CuPd₃Ba₃ (space group C2/m) by r²SCAN -> DOS at the Fermi level 0.32 per eV per atom
Au8Sn2Si (space group C2/m) by r²SCAN -> DOS at the Fermi level 0.33 per eV per atom
RhTi₃N (space group Pm-3m) by r²SCAN -> DOS at the Fermi level 0.66 per eV per atom
ZnPt₂CaSi₂ (space group P-3m1) by r²SCAN -> DOS at the Fermi level 0.28 per eV per atom